Calculated properties

compound & symmetry & system & functional & remark & result \\
\hline
anatase (titanium(IV) oxide) & - & interstitial Br atom (Br$_{i}$), lowest-energy state along the hop path & PBEsol & not checked against measurements & minimum eigenvalue of the elastic dipole tensor P(q = +1), electron chemical potential at the VBM (positive for a defect that expands the host) 12.5 eV; intermediate principal value of the elastic dipole tensor (positive = expansive) for charge state +1, Fermi level at the VBM 15.4 eV; elastic dipole tensor, max. principal value (q = +1, E$_{F}$ at VBM, > 0 for expansion) 16.0 eV \\
wurtzite zinc monoxide & - & Ag-for-Zn substitution paired with an O monovacancy (Ag$_{Zn}$–V$_{O}$), lowest-energy configuration for each charge state & HSEsol & not checked against measurements & minimum eigenvalue of the elastic dipole tensor P(q = +1), electron chemical potential at the VBM (positive for a defect that expands the host) 9.9 eV; intermediate principal value of the elastic dipole tensor (positive = expansive) for charge state +1, Fermi level at the VBM 12.0 eV; elastic dipole tensor, max. principal value (q = +1, E$_{F}$ at VBM, > 0 for expansion) 12.7 eV \\
monoclinic HfO2 & P21/c & Nb on Hf's site next to interstitial H, in its lowest form at each charge & DD-r2SCAN & the supercell may bias an open shell's anisotropy; not checked against measurements & minimum eigenvalue of the elastic dipole tensor P(q = +1), electron chemical potential at the VBM (positive for a defect that expands the host) -4.3 eV; intermediate principal value of the elastic dipole tensor (positive = expansive) for charge state +1, Fermi level at the VBM -2.5 eV; elastic dipole tensor, max. principal value (q = +1, E$_{F}$ at VBM, > 0 for expansion) 2.6 eV \\
cubic scandium sesquioxide & - & Mg-for-Sc substitution paired with a N-for-O substitution (Mg$_{Sc}$–N$_{O}$), lowest-energy configuration for each charge state & r²SCAN & the supercell may bias an open shell's anisotropy; not checked against measurements & minimum eigenvalue of the elastic dipole tensor P(q = +2), electron chemical potential at the VBM (positive for a defect that expands the host) 0.6 eV; intermediate principal value of the elastic dipole tensor (positive = expansive) for charge state +2, Fermi level at the VBM 7.5 eV; elastic dipole tensor, max. principal value (q = +2, E$_{F}$ at VBM, > 0 for expansion) 9.3 eV \\
ordered Hf$_{0.5}$Zr$_{0.5}$O$_{2}$ & Pc, monoclinic & Sr-for-Hf substitution paired with an Y-for-Hf substitution (Sr$_{Hf}$–Y$_{Hf}$), ordered alloy, lowest-energy configuration for each charge state & DD-r2SCAN & the pair may not be bound; not checked against measurements & minimum eigenvalue of the elastic dipole tensor P(q = -3), electron chemical potential at the VBM (positive for a defect that expands the host) 23.4 eV; intermediate principal value of the elastic dipole tensor (positive = expansive) for charge state -3, Fermi level at the VBM 38.8 eV; elastic dipole tensor, max. principal value (q = -3, E$_{F}$ at VBM, > 0 for expansion) 41.1 eV \\
zinc-blende gallium monophosphide & - & Mg-for-Ga substitution paired with a N-for-P substitution (Mg$_{Ga}$–N$_{P}$), lowest-energy configuration for each charge state & DD-r2SCAN & not checked against measurements & minimum eigenvalue of the elastic dipole tensor P(q = -1), electron chemical potential at the VBM (positive for a defect that expands the host) -9.9 eV; intermediate principal value of the elastic dipole tensor (positive = expansive) for charge state -1, Fermi level at the VBM -9.9 eV; elastic dipole tensor, max. principal value (q = -1, E$_{F}$ at VBM, > 0 for expansion) -7.2 eV \\
4H-carborundum & P6$_{3}$mc, hexagonal & Si antisite on the C site paired with an interstitial H atom (Si$_{C}$–H$_{i}$), lowest-energy configuration for each charge state & HSE06 & not checked against measurements & minimum eigenvalue of the elastic dipole tensor P(q = +1), electron chemical potential at the VBM (positive for a defect that expands the host) 19.7 eV; intermediate principal value of the elastic dipole tensor (positive = expansive) for charge state +1, Fermi level at the VBM 23.7 eV; elastic dipole tensor, max. principal value (q = +1, E$_{F}$ at VBM, > 0 for expansion) 24.9 eV \\
alpha-germanium & - & Pd on a lattice site (Pd$_{Ge}$), lowest-energy configuration for each charge state & DD-r2SCAN & the spin is unsure & minimum eigenvalue of the elastic dipole tensor P(q = -1), electron chemical potential at the VBM (positive for a defect that expands the host) -6.3 eV; intermediate principal value of the elastic dipole tensor (positive = expansive) for charge state -1, Fermi level at the VBM -1.6 eV; elastic dipole tensor, max. principal value (q = -1, E$_{F}$ at VBM, > 0 for expansion) 7.6 eV \\
diamond cubic elemental silicon & Fd$\bar{3}$m, cubic & Al on a lattice site paired with an interstitial Cr atom (Al$_{Si}$–Cr$_{i}$), lowest-energy configuration for each charge state & HSE06 & - & minimum eigenvalue of the elastic dipole tensor P(q = +1), electron chemical potential at the VBM (positive for a defect that expands the host) 4.6 eV; intermediate principal value of the elastic dipole tensor (positive = expansive) for charge state +1, Fermi level at the VBM 7.4 eV; elastic dipole tensor, max. principal value (q = +1, E$_{F}$ at VBM, > 0 for expansion) 10.9 eV \\
wurtzite beryllium monoxide & P6$_{3}$mc, hexagonal & B-for-Be substitution paired with a F-for-O substitution (B$_{Be}$–F$_{O}$), lowest-energy configuration for each charge state & r²SCAN & not checked against measurements & minimum eigenvalue of the elastic dipole tensor P(q = -1), electron chemical potential at the VBM (positive for a defect that expands the host) 3.7 eV; intermediate principal value of the elastic dipole tensor (positive = expansive) for charge state -1, Fermi level at the VBM 17.8 eV; elastic dipole tensor, max. principal value (q = -1, E$_{F}$ at VBM, > 0 for expansion) 23.3 eV \\
cassiterite (tin(IV) oxide) & - & Tc-for-Sn substitution (Tc$_{Sn}$), lowest-energy configuration for each charge state & r²SCAN & the supercell may bias an open shell's anisotropy; not checked against measurements & minimum eigenvalue of the elastic dipole tensor P(q = +1), electron chemical potential at the VBM (positive for a defect that expands the host) -8.2 eV; intermediate principal value of the elastic dipole tensor (positive = expansive) for charge state +1, Fermi level at the VBM -5.7 eV; elastic dipole tensor, max. principal value (q = +1, E$_{F}$ at VBM, > 0 for expansion) -3.6 eV \\
HfSiO4 & I41/amd & interstitial Co, in the lowest form on its migration path & DD-r2SCAN & a rival form or path lies close; the supercell may bias an open shell's anisotropy; not checked against measurements & minimum principal component of the elastic dipole tensor for q = 0 (positive = expansive) 5.7 eV; P$_{2}$ (q = 0), elastic dipole tensor eigenvalue with P$_{1}$ ≤ P$_{2}$ ≤ P$_{3}$ (positive for expansion) 9.8 eV; highest principal component of the elastic dipole tensor, P$_{max}$ (charge state 0, positive for expansion of the host) 16.9 eV \\
cubic yttrium sesquioxide & - & Si-for-Y substitution paired with a Si-for-Y substitution (Si$_{Y}$–Si$_{Y}$), lowest-energy configuration for each charge state & r²SCAN & not checked against measurements & minimum eigenvalue of the elastic dipole tensor P(q = +2), electron chemical potential at the VBM (positive for a defect that expands the host) -31.5 eV; intermediate principal value of the elastic dipole tensor (positive = expansive) for charge state +2, Fermi level at the VBM -25.4 eV; elastic dipole tensor, max. principal value (q = +2, E$_{F}$ at VBM, > 0 for expansion) -15.6 eV \\
alpha-Al2O3 & R-3c & Ca on Al's site next to Zn on Al's site, in its lowest form at each charge & r²SCAN & the supercell may bias an open shell's anisotropy; not checked against measurements & minimum eigenvalue of the elastic dipole tensor P(q = -1), electron chemical potential at the VBM (positive for a defect that expands the host) 14.6 eV; intermediate principal value of the elastic dipole tensor (positive = expansive) for charge state -1, Fermi level at the VBM 30.1 eV; elastic dipole tensor, max. principal value (q = -1, E$_{F}$ at VBM, > 0 for expansion) 35.0 eV \\
α-cobalt metal & - & Pd on a lattice site paired with a vacancy (Pd$_{Co}$–V$_{Co}$), lowest-energy state along the hop path & PBEsol & a rival form or path lies close; the same calculation in RPBE missed its lab check & lowest principal value of the force dipole tensor (positive when it dilates the crystal) 0.1 eV; middle principal value of the elastic dipole tensor P$_{ij}$ (positive = expands the crystal) 2.0 eV; maximum eigenvalue of the elastic dipole tensor P$_{ij}$ (positive = expansive) 4.5 eV \\
beta-gallium sesquioxide & - & Be-for-Ga substitution paired with a Zr-for-Ga substitution (Be$_{Ga}$–Zr$_{Ga}$), lowest-energy configuration for each charge state & r²SCAN & the supercell may bias an open shell's anisotropy; not checked against measurements & minimum eigenvalue of the elastic dipole tensor P(q = +1), electron chemical potential at the VBM (positive for a defect that expands the host) 0.5 eV; intermediate principal value of the elastic dipole tensor (positive = expansive) for charge state +1, Fermi level at the VBM 1.5 eV; elastic dipole tensor, max. principal value (q = +1, E$_{F}$ at VBM, > 0 for expansion) 2.8 eV \\